Computed values

We ran rev-vdW-DF2 on the reaction CH3NC(CH3)NC* → CH2NC(CH3)NC* + H* on Co/Si-terminated CoSi(100) and found that its C-H distance in the transition state (breaking bond) is 1.59 Å, its magnitude of the transition state's imaginary frequency (rigid slab) is 718 cm-1, its net Bader charge on the adsorbate in the transition state is -0.80 e and its zero-point correction to the forward barrier is -0.12 eV.
When the reaction Nb(N(CH3)2)5* → Nb(CH3NCH2)(N(CH3)2)4* + H* on Si-terminated NbSi2(10-12) is calculated with rev-vdW-DF2, the C-H distance in the transition state (breaking bond) is 1.52 Å, the magnitude of the transition state's imaginary frequency (rigid slab) is 395 cm-1, the net Bader charge on the adsorbate in the transition state is 0.11 e and the zero-point correction to the forward barrier is -0.13 eV.
When the elementary step CH₃CCHCCH₃* → CH₃CCHCCH₂* + H* at the Al/Rh-terminated (110) surface of RhAl is calculated with rev-vdW-DF2, the C-H distance in the transition state (breaking bond) is 1.60 Å, the magnitude of the transition state's imaginary frequency (rigid slab) is 791 cm-1, the net Bader charge on the adsorbate in the transition state is -1.49 e and the zero-point correction to the forward barrier is -0.14 eV.
We ran rev-vdW-DF2 on the reaction Ni(iPr-dad)* → Ni(CH3CH(CH3)NCHCHNC(CH3)CH3)* + H* on Al/Ni-terminated NiAl(110) (iPr-dad: 1,4-diisopropyl-1,4-diazabutadiene) and found that its C-H distance in the transition state (breaking bond) is 1.67 Å, its magnitude of the transition state's imaginary frequency (rigid slab) is 619 cm-1, its net Bader charge on the adsorbate in the transition state is -1.07 e and its zero-point correction to the forward barrier is -0.21 eV.
When CCH₂CH₂C* → CCH₂CHC* + H* on Ir(111) is calculated with rev-vdW-DF2, the C-H distance in the transition state (breaking bond) is 1.63 Å, the magnitude of the transition state's imaginary frequency (rigid slab) is 754 cm-1, the net Bader charge on the adsorbate in the transition state is -0.52 e and the zero-point correction to the forward barrier is -0.15 eV.
We ran rev-vdW-DF2 on H atom transfer from adsorbed CH₃CH₂CH₂ to the Al-terminated θ-CuAl₂(001) surface, leaving CH₃CH₂CH* and found that its C-H distance in the transition state (breaking bond) is 1.78 Å, its magnitude of the transition state's imaginary frequency (rigid slab) is 1000 cm-1, its net Bader charge on the adsorbate in the transition state is -1.40 e and its zero-point correction to the forward barrier is -0.18 eV.
When the elementary step CH₂CHC* → CHCHC* + H* on the Si-terminated (210) surface of TiSi (cell with b < c < a) is calculated with rev-vdW-DF2, the C-H distance in the transition state (breaking bond) is 1.48 Å, the magnitude of the transition state's imaginary frequency (rigid slab) is 863 cm-1, the net Bader charge on the adsorbate in the transition state is -2.19 e and the zero-point correction to the forward barrier is -0.14 eV.
We ran rev-vdW-DF2 on CH₃N(CH₂)CH₃* → CH₃N(CH)CH₃* + H* on Co(0001) and found that its C-H distance in the transition state (breaking bond) is 1.64 Å, its magnitude of the transition state's imaginary frequency (rigid slab) is 826 cm-1, its net Bader charge on the adsorbate in the transition state is -0.33 e and its zero-point correction to the forward barrier is -0.15 eV.
When the elementary step CH₃CHCHC(CH₃)O* → CH₃CCHC(CH₃)O* + H* at the Al/Ir-terminated (110) surface of IrAl is calculated with rev-vdW-DF2, the C-H distance in the transition state (breaking bond) is 1.61 Å, the magnitude of the transition state's imaginary frequency (rigid slab) is 841 cm-1, the net Bader charge on the adsorbate in the transition state is -1.06 e and the zero-point correction to the forward barrier is -0.18 eV.
When the surface reaction cyclo[C(CH₂CH₃)CH₂CH₂CH₂CH₂]* → cyclo[C(CH₂CH₃)CH₂CH₂CH₂CH]* + H* on a CsCl-type RuSi(110) surface terminated by both Ru and Si is calculated with rev-vdW-DF2, the C-H distance in the transition state (breaking bond) is 1.52 Å, the magnitude of the transition state's imaginary frequency (rigid slab) is 419 cm-1, the net Bader charge on the adsorbate in the transition state is 0.10 e and the zero-point correction to the forward barrier is -0.17 eV.
We ran rev-vdW-DF2 on Ta(C₂H₅)(CH₃)₃Cl* → Ta(C₂H₄)(CH₃)₃Cl* + H* on the Al-terminated Al₃Ta(110) surface (remark: the barrier may be far too high, as the path may not begin at the reactant's lowest pose; further bonds break past the saddle) and found that its C-H distance in the transition state (breaking bond) is 1.58 Å, its magnitude of the transition state's imaginary frequency (rigid slab) is 636 cm-1, its net Bader charge on the adsorbate in the transition state is -1.71 e and its zero-point correction to the forward barrier is -0.12 eV.
We ran rev-vdW-DF2 on the reaction cyclo[CH2CH2CH2CH2CH2CH]* → cyclo[CH2CH2CH2CH2CHCH]* + H* on Mo(111) and found that its C-H distance in the transition state (breaking bond) is 1.51 Å, its magnitude of the transition state's imaginary frequency (rigid slab) is 859 cm-1, its net Bader charge on the adsorbate in the transition state is -0.67 e and its zero-point correction to the forward barrier is -0.18 eV.
When the elementary step CH₃NH₂* → CH₂NH₂* + H* at the Al/Sc-terminated (111) surface of Al₃Sc is calculated with rev-vdW-DF2, the C-H distance in the transition state (breaking bond) is 1.84 Å, the magnitude of the transition state's imaginary frequency (rigid slab) is 286 cm-1, the net Bader charge on the adsorbate in the transition state is -0.74 e and the zero-point correction to the forward barrier is -0.22 eV.
When the conversion of adsorbed Ru(C₂H₅) and adsorbed oxygen into adsorbed Ru(C₂H₄) and adsorbed OH on Ru(101̄5) is calculated with rev-vdW-DF2, the C-H distance in the transition state (breaking bond) is 1.42 Å, the H-O distance in the transition state (forming bond) is 1.29 Å, the magnitude of the transition state's imaginary frequency (rigid slab) is 1490 cm-1, the net Bader charge on the adsorbate in the transition state is -0.62 e and the zero-point correction to the forward barrier is -0.10 eV.
We ran rev-vdW-DF2 on the reaction dmap* → CH3N(CH3)CH2C(CH3)O* + H* on Ni/Si-terminated NiSi(111) (dmap: 1-dimethylamino-2-propoxide) and found that its C-H distance in the transition state (breaking bond) is 1.64 Å, its magnitude of the transition state's imaginary frequency (rigid slab) is 918 cm-1, its net Bader charge on the adsorbate in the transition state is -0.99 e and its zero-point correction to the forward barrier is -0.17 eV.
We ran rev-vdW-DF2 on the reaction Rh(acac)(CO)2* + O* → Rh(CH3C(O)CHC(CH2)O)(CO)2* + OH* on Rh(211) (acac: acetylacetonate) and found that its C-H distance in the transition state (breaking bond) is 1.50 Å, its H-O distance in the transition state (forming bond) is 1.16 Å, its magnitude of the transition state's imaginary frequency (rigid slab) is 971 cm-1, its net Bader charge on the adsorbate in the transition state is -1.43 e and its zero-point correction to the forward barrier is -0.16 eV.
When CH₃C(CH₃)NCCH₂* → CH₃C(CH₂)NCCH₂* + H* on the Si-terminated CoSi₂(111) surface is calculated with rev-vdW-DF2, the C-H distance in the transition state (breaking bond) is 1.49 Å, the magnitude of the transition state's imaginary frequency (rigid slab) is 1086 cm-1, the net Bader charge on the adsorbate in the transition state is -1.15 e and the zero-point correction to the forward barrier is -0.16 eV.
We ran rev-vdW-DF2 on the reaction cyclo[CH2CHCHCH2CHCHCHCH]* → cyclo[CH2CHCHCHCHCHCHCH]* + H* on Cu(111) and found that its C-H distance in the transition state (breaking bond) is 1.61 Å, its magnitude of the transition state's imaginary frequency (rigid slab) is 959 cm-1, its net Bader charge on the adsorbate in the transition state is -0.29 e and its zero-point correction to the forward barrier is -0.19 eV.
When CH₃CHCH* dissociation into CH₃CCH* and H* on the Si-terminated C49-TiSi₂(021) surface (a < c < b) is calculated with rev-vdW-DF2, the C-H distance in the transition state (breaking bond) is 1.65 Å, the magnitude of the transition state's imaginary frequency (rigid slab) is 826 cm-1, the net Bader charge on the adsorbate in the transition state is -1.86 e and the zero-point correction to the forward barrier is -0.19 eV.
When the decomposition CH₃CH* → CH₂CH* + H* over Al-terminated γ-TiAl(110) is calculated with rev-vdW-DF2, the C-H distance in the transition state (breaking bond) is 1.57 Å, the magnitude of the transition state's imaginary frequency (rigid slab) is 1027 cm-1, the net Bader charge on the adsorbate in the transition state is -1.75 e and the zero-point correction to the forward barrier is -0.16 eV.
When the conversion of adsorbed CH₃CO and adsorbed oxygen into adsorbed CH₂CO and adsorbed OH on Ni(111) is calculated with rev-vdW-DF2 (remark: the barrier may be too low, as DFT didn't follow the whole path), the C-H distance in the transition state (breaking bond) is 1.63 Å, the H-O distance in the transition state (forming bond) is 1.10 Å, the magnitude of the transition state's imaginary frequency (rigid slab) is 381 cm-1, the net Bader charge on the adsorbate in the transition state is -1.08 e and the zero-point correction to the forward barrier is -0.11 eV.
When the reaction cyclo[CH2CH2CH2CHCHCH]* → chd* + H* on Si-terminated Mo3Si(110) (chd: 1,3-cyclohexadiene) is calculated with rev-vdW-DF2, the C-H distance in the transition state (breaking bond) is 1.55 Å, the magnitude of the transition state's imaginary frequency (rigid slab) is 936 cm-1, the net Bader charge on the adsorbate in the transition state is -1.10 e and the zero-point correction to the forward barrier is -0.16 eV.
When Ti(CH₃)₂* → Ti(CH₂)(CH₃)* + H* on the Al-terminated Al₃Ti(110) surface is calculated with rev-vdW-DF2 (remark: the barrier may be too low, as DFT didn't follow the whole path), the C-H distance in the transition state (breaking bond) is 1.67 Å, the magnitude of the transition state's imaginary frequency (rigid slab) is 986 cm-1, the net Bader charge on the adsorbate in the transition state is -0.91 e and the zero-point correction to the forward barrier is -0.14 eV.
When the reaction Pt(CH3)2(cod)* → Pt(cyclo[CH2CH2CHCHCH2CHCHCH])(CH3)2* + H* on Si-terminated PtSi(011) (axes b < a < c) (cod: 1,5-cyclooctadiene) is calculated with rev-vdW-DF2 (remark: it probably has a faster way to split), the C-H distance in the transition state (breaking bond) is 2.06 Å, the magnitude of the transition state's imaginary frequency (rigid slab) is 111 cm-1, the net Bader charge on the adsorbate in the transition state is -0.98 e and the zero-point correction to the forward barrier is -0.20 eV.